* rhombohedral Bi1 In1 Se3 (#160): Boltzmann equation in r2SCAN+rVV10 share of the lattice thermal conductivity that is tunnelling between modes at 300 K by the Boltzmann equation in r2SCAN 13.11 %, ratio of the best direction's lattice thermal conductivity to the worst's at 300 K by the Boltzmann equation in r2SCAN 2.63, lattice thermal conductivity in its worst direction at 300 K by the Boltzmann equation in r2SCAN 0.47 W/(m K), mean width of the phonons, as a share of their frequency, at 300 K by the Boltzmann equation in r2SCAN 4.99 %, mean lattice thermal conductivity at 300 K by the Boltzmann equation in r2SCAN 0.97 W/(m K), mean lattice thermal conductivity in r2SCAN with dispersion forces at 300 K in grains of 20 nm 0.602 W/(m K)